Computed values

According to r2SCAN meta-GGA, Bi substituting for Al in NiAs-type AlAs (P63/mmc) (12.5% Bi) has a lattice constant a of 3.800 Å, a lattice constant c of 6.183 Å, a mean distance from the doped site to its 6 nearest neighbours of 2.837 Å and a change in volume per atom of 7.270 %.

At the DFT-LDA level, a neutral gold-on-hafnium antisite in HfAuAl (P-6m2) (36-atom cell) shows a density of states within about 0.4 eV of the Fermi level of 0.521 states/eV per atom.

At the r2SCAN meta-GGA level, Li substituting for Ag in Ag2CdSnS4 (Pmn21) (1 in 8) shows a substitution energy of -2.22 eV.

According to r2SCAN meta-GGA, In3Al2As3Sb2 (Imm2) has a hole mass (harmonic mean over directions) of 0.123 m_e.

At the vdW-DF2 level, CdPbTa2O7 (Imma) (remark: doubtful: it includes the strain energy of another functional's geometry) shows an energy of mixing from Pb2Ta2O7 and Cd2Ta2O7 in the Fd-3m structure of -31.08 meV/atom.

At the DFT (PBEsol) level, a substitutional copper impurity at the palladium site in Co2Pd (I4/mmm) (11.1% Cu) shows a density of states within about 0.4 eV of the Fermi level of 1.008 states/eV per atom, a spin polarisation near the Fermi level of -59.88 %, a net spin moment of the cell of 33.07 μB and a largest spin moment on one atom of 1.719 μB.

According to DFT (PBEsol), a substitutional lithium impurity at the palladium site in FeCoPd2P2 (P-4m2) (1 in 8) has a substitution energy of -0.34 eV.

According to DFT (PBEsol), CaRhFeAs2 (F222) has a lattice constant a of 5.673 Å, a lattice constant b of 5.674 Å, a lattice constant c of 10.52 Å, a density of 6.841 g/cm³, a mean distance to the nearest neighbour of 2.531 Å and a mean distance from As to its 5 nearest neighbours of 2.443 Å.